methylated amorphous SiO₂ with 2.8 Si-CH₃/nm² and 1.4 OH/nm² (model of SiOCH), reaction Ru(tmm)(CO)3 → Ru(tmm)(CO)2* + CO (Ru(tmm)(CO)3 = tricarbonyl(trimethylenemethane)ruthenium) at a full inhibitor layer of octylphosphonic acid (bound by OctPO3H2 + OH* → PC8H18O3* + H2O; 0.7 per nm²), 1.45 nm² supercell, gas pressure 10 Pa by transition-state theory on ωB97M-V//r²SCAN+rVV10 (remark: not checked against measurements; a spectator ligand has slipped on or left its metal; from a constrained structure, not a true saddle; one patch of a glass that a learned potential made; the constraint may raise the top; the slab may have a lower form; the true top may be higher; with estimated vibrations) -> log10 of the net rate per site in s⁻¹, ignoring competing reactions (150 °C) -18.9, log10 of the net rate per site in s⁻¹, ignoring competing reactions (250 °C) -15.4, log10 of the net rate per site in s⁻¹, ignoring competing reactions (350 °C) -13.0